| formula | symmetry | case | functional | phonon frequency below which 50% of the heat is carried [cm^-1] | phonon frequency below which 90% of the heat is carried [cm^-1] |
|---|---|---|---|---|---|
| CaAl4O7 | C2/c, No. 15 | 300 K | DFT-r2SCAN | 84 | 288 |
| Zn2AlAsO6 | C2/c | at 600 K | DFT-r2SCAN | 63 | 170 |
| MgAl10O16 | R3m, No. 160 | 600 K | DFT-r2SCAN | 124 | 234 |
| CsCeCuS3 | Cmcm | at 300 K | r²SCAN+rVV10 | 51 | 133 |
| In2TeSe2 | I41md, No. 109 | 600 K | r²SCAN+rVV10 | 18 | 99 |
| In6Se7 | P21/m, No. 11 | 300 K | r²SCAN+rVV10 | 31 | 107 |
| TaVO4 | I41md | at 300 K | r²SCAN+U | 70 | 214 |
| PtGeSe | Pca21 | at 300 K | DFT-r2SCAN | 58 | 106 |
| half-Heusler ScRhTe | - | 300 K | DFT-r2SCAN | 70 | 123 |
| BaHBr | P4/nmm, No. 129 | 600 K | r²SCAN+rVV10 | 54 | 98 |
| CuMnTeS | R3m, No. 160 | 300 K | DFT-r2SCAN | 34 | 82 |
| NiAs2O4 | P42/mbc, No. 135 | 300 K | r²SCAN+U | 50 | 203 |
| Ba6TeSe3S2 | C2/m | at 300 K | r²SCAN+rVV10 | 37 | 82 |
| alpha-CsCl | Pm-3m, No. 221 | 300 K | r²SCAN+rVV10 | 35 | 72 |
| Mg3ZnO4 | P-43m, No. 215 | 600 K | DFT-r2SCAN | 107 | 281 |
| perovskite YGaO3 | Pnma | at 300 K | DFT-r2SCAN | 77 | 226 |